Calculated properties

Compound; Case; Theory; Remark; C_Q (e²qQ/h) of ⁶⁷Zn [MHz]
amorphous indium gallium zinc oxide with an atomic ratio of In:Ga:Zn = 1:4:1; "Zn atom (bonded to 4 O; 2.76 Å from the defect) at an O vacancy (charge 0; the missing O was bonded to 3 Ga; nearest metals Ga at 2.2 Å, Ga at 2.3 Å, Ga at 2.3 Å, Zn at 2.8 Å and Ga at 3.1 Å)"; HSE06 on r2SCAN geometries; "such values missed their lab check; a learned potential made the glass; includes a lasting rearrangement of the glass"; 21.2